1. S1 Sn1 (P3m1), +1.5% biaxial strain parallel to (0001), zero out-of-plane strain: r2SCAN+rVV10 energy relative to the unstrained structure 2.907 meV per atom, avg. in-plane stress (+ = tension) 1.152 GPa